First-principles data

crystal  system  theory  remark  ¹⁷O quadrupole coupling constant (C_Q) [MHz]
a-InGaZnO4 at a low density of 4.75 g/cm³  O atom (bonded to 2 In and 2 Zn; to 1 In and 2 Zn without the defect; 2.78 Å from the defect) at an O vacancy holding one H (charge -1; as H on metal; the missing O was bonded to 3 In; nearest metals In at 2.0 Å, In at 2.6 Å, In at 2.9 Å, Zn at 3.1 Å and In at 3.6 Å)  HSE06 on r2SCAN geometries  such values missed their lab check; a learned potential made the glass; metals trap two of the electrons, and in HSE06 such forms are almost never as stable as charge +1; the sign means little, as η is near 1  1.74